Computed values

According to r²SCAN, an O atom (bonded to 1 Ga and 1 Zn; to 1 In, 1 Ga and 1 Zn without the defect; 1.48 Å from the defect) at interstitial H (charge +1; as a hydroxyl; nearest metals Zn at 2.5 Å, In at 2.6 Å, Ga at 2.6 Å, Zn at 2.6 Å and Zn at 2.8 Å) in low-density amorphous InGaZnO4 (4.75 g/cm³) (remark: such values missed their lab check; a learned potential made the glass; includes a lasting rearrangement of the glass) has a quadrupole coupling C_Q of ¹⁷O of -4.54 MHz and a field-gradient asymmetry η of 0.77.